r2SCAN on r2SCAN+rVV10 geometries run on bare W(110), surface W atom (bonded to H and 10 W, and to C of the adsorbate; level with the adsorbate-free surface's top heavy atom; one of 3 alike) beside reacted AlEt3 (split into C2H5Al (on W) and 2 × C2H5 (on W)), coverage 0.88 per nm² (remark: other products may be lower) finished: ground-state QTAIM charge of W = 0.11 e, final-state Bader charge of W, including the core-hole charge = -0.47 e, spread of the W 4f7/2 initial-state shifts across like atoms (highest minus lowest) = 0.15 eV